HSE06 hybrid DFT run on monoclinic BaLaZnTaO6 (P21) finished: theoretical band gap = 5.7 eV
HSE06+D3 run on Ca2In(OH)S3 (R-3m) finished: volume per atom = 18 Å³/atom